Computed values

At the HSE level, an O vacancy (charge +1; the missing O was bonded to 2 In and 1 Zn; nearest metals In at 2.1 Å, In at 2.1 Å, Zn at 2.7 Å, Zn at 3.6 Å and Zn at 3.7 Å) in amorphous InGaZnO4 of low density (5.53 g/cm³) (remark: not checked against measurements; a learned potential made the glass; it may ionize in a larger cell) shows an energy relative to the mean of the two neighbouring charge states (positive if this form is never stable) of 0.28 eV.